DFT results

r²SCAN run on alpha-aluminum oxide in R-3c, vacancy–Y defect pair (VO–YAl), charge +2, atom: O with 3 Al at 1.78 to 1.94 Å and 1 Y at 2.18 Å, 1.8 Å from the defect finished: ground-state partial charge on oxygen from Bader analysis = -1.61 e, defect-induced change in the Bader charge on oxygen = 0.06 e
r2SCAN on r2SCAN+rVV10 geometries run on bare, unpassivated (-111) surface of the monoclinic polymorph of ZrO2, surface O atom (bonded to 3 Zr, and to Ti of the adsorbate; 0.4 Å below the adsorbate-free surface's top heavy atom) beside intact adsorbed Ti(NMe2)4, 0.75 nm⁻² coverage finished: initial-state Bader charge of O (no core hole) = -1.37 e, Q_Bader of O (final state, incl. core-hole charge) = -0.84 e